Computed values

compound  space group  method  result
BeAl6As4Se4  F-43m, No. 216  HSE06 hybrid DFT  theoretical band gap 2.42 eV
Zn21NiIn2Te24  Pm, No. 6  r2SCAN meta-GGA  formation enthalpy -0.52 eV/atom